First-principles data

In the lab, As2Te3 (C2/m) shows a band gap of 1.0 eV (298 K) and a density of 6 g/cm³ (monoclinic, single crystal, 293 K). We ran HSE06+D3 on As2Te3 (C2/m, #12) and found that its computed minimum direct band gap is 0.77 eV, its ρ_calc is 6.66 g/cm3 and its energy relative to competing phases is -7 meV per atom.
We ran r2SCAN+rVV10 on a (110)-oriented surface of AsBeBiCs4 (P21/m, #11) and found that its γ_surf is 0.2 J/m^2.
We ran r2SCAN+rVV10 on Br5H4In4N (P-4, #81) and found that its incompressibility is 19 GPa.
We ran Boltzmann equation in r2SCAN+rVV10 on Cd2HgMgS4 (I-42m, #121) and found that its fraction of the phonon thermal conductivity carried by interband tunneling at room temperature (r2SCAN BTE) is 5.27 %, its r2SCAN Boltzmann-transport lattice thermal conductivity anisotropy (highest/lowest direction) at room temperature is 1.28, its lattice thermal conductivity along the least conductive direction at room temperature (BTE, r2SCAN) is 1.64 W/mK, its mean relative phonon linewidth at room temperature (BTE, r2SCAN) is 1.91 % and its mean κ_lat at room temperature obtained by solving the phonon Boltzmann equation with r2SCAN force constants is 1.95 W/mK.
We ran r2SCAN on Hg2Te (P-3m1) and found that its total magnetic moment per atom is 0.0 μ_B/atom.
We ran r2SCAN on a (21-3)-oriented surface of Ge13Os4Re4 (C2/c, #15) and found that its γ_surf is 1.6 J/m^2.
We ran r2SCAN on CdHfS3 (R-3, #148) and found that its shear modulus G is 21 GPa and its tensile modulus is 59 GPa.
When Be3MnS4 (I-42m, #121) is calculated with HSE06, the computed bandgap energy is 3.5 eV.
When SrCa2Sn3N6 (P-3m1) is calculated with r2SCAN+rVV10, the ρ_calc is 6.28 g/cm3, the energy relative to competing phases is 24 meV per atom and the cohesive energy per atom is 4.43 eV/atom.
We ran r2SCAN+U on IrLiMo3O8 (P63mc, #186) and found that its shear modulus G is 94 GPa and its tensile modulus is 243 GPa.
When PrSi2W4 (Cmmm, #65) is calculated with r2SCAN, the ρ_calc is 11.89 g/cm3 and the DOS at EF is 0.887 per eV per atom.
We ran r2SCAN on a (11-20)-oriented surface of AlGa2MnNi4 (R-3m, #166) and found that its vacuum work function is 4.8 eV.
We ran r2SCAN on a (001)-oriented surface of GeHfS4 (C2/m, #12) and found that its VBM depth below vacuum is 7.0 eV.
We ran r2SCAN on MgO6PtTe (P-31c, #163) and found that its lattice contribution to the thermal conductivity at room temperature, maximized over direction (Boltzmann equation, r2SCAN functional) is 22.92 W/mK.
When MnTi2O5 (Cmcm) is calculated with r2SCAN+U, the ρ_calc is 4.04 g/cm3 and the energy relative to competing phases is 16 meV per atom.
When I2PSbZn4 (I-42m, #121) (temperature: 900, bands: hse06, carriers: electrons, doping: 19) is calculated with r2SCAN's bands fitted to HSE06's (with spin-orbit coupling), the band gap used in the calculation (HSE06 with spin-orbit coupling) is 1.92 eV.
We ran r2SCAN+rVV10 on MgTe2 (Pnnm) and found that its incompressibility is 42 GPa.
When Ga14GeTa2Zn3 (R-3m, #166) is calculated with r2SCAN, the ρ_calc is 8.05 g/cm3, the energy relative to competing phases is 160 meV per atom, the cohesive energy per atom is 3.13 eV/atom and the DOS at EF is 0.37 per eV per atom.
When HfTi2TaN4 (P-3m1) is calculated with r2SCAN, the enthalpy of formation is -1.7 eV/atom.
We ran r2SCAN on P3Re (Pnma, #62) and found that its computed minimum direct band gap is 0.24 eV.
When a (110)-oriented surface of Bi2MgO4 (P42/mbc, #135) is calculated with r2SCAN, the γ_surf is 0.4 J/m^2.
We ran r2SCAN on Sr3CaHgSi (P21/m) and found that its incompressibility is 29 GPa.
We ran r2SCAN+rVV10 on Mg8O (F-43m) and found that its enthalpy of formation is -0.5 eV/atom.
When SSe8 (P2/c, #13) is calculated with r2SCAN+rVV10, the shear modulus G is 9 GPa and the tensile modulus is 24 GPa.
We ran r2SCAN on CaO4Rh2 (Fd-3m, #227) and found that its shear modulus G is 30 GPa and its tensile modulus is 85 GPa.
When O4SbSc (Cmmm, #65) is calculated with r2SCAN, quasi-harmonic to first order, the mean linear thermal expansion coefficient at room temperature from r2SCAN is 4.1 ×10⁻⁶ K⁻¹, the r2SCAN average linear TEC in the range 300–1000 K is 5.5 ×10⁻⁶ K⁻¹, the mode-averaged Grüneisen parameter at room temperature calculated with the r²SCAN functional is 0.87 and the r2SCAN thermal pressure coefficient at room temperature is 2.22 MPa/K.
We ran r2SCAN on LaO4V (I41/a, #88) and found that its computed minimum direct band gap is 3.60 eV.
We ran r2SCAN+U on T′-La2CuO4 (I4/mmm) and found that its enthalpy of formation is -2.9 eV/atom.
When Mg8Mn2Ni3O13 (P1, #1) is calculated with r2SCAN, the incompressibility is 176 GPa.
When AlGaS4Zn (I-4, #82) is calculated with r2SCAN, the enthalpy of formation is -1.0 eV/atom.
When Zr5Ta2Nb5O5N15 (Cm) is calculated with r2SCAN, the computed bandgap energy is 1.5 eV.
When GaIn3Se3Te (R3m, #160) is calculated with r2SCAN, the total magnetic moment per atom is 0.0 μ_B/atom.